Computed values

We ran r2SCAN on Li2ZnGeS4 (Pc) and found that its distance to the next valence band is 0.01 eV.

When BaMgHgCl6 (P312) is calculated with r2SCAN+rVV10, the distance to the next valence band is 0.00 eV.

When GaAlSb2 (I-42d) is calculated with r2SCAN+rVV10, the distance to the next valence band is 0.00 eV.

We ran r2SCAN on KSn(SO4)F (P-1) and found that its distance to the next valence band is 0.97 eV.